CH2CH2OH adsorbed on Ru(0001) was studied in rev-vdW-DF2, where its O-H bond length within the adsorbate equals 0.98 Å.
Within rev-vdW-DF2, the CH$_3$C(CH)OH adsorbate on the Al/Co-terminated CoAl(110) facet is found to have a O-H bond length within the adsorbate of 0.99 Å.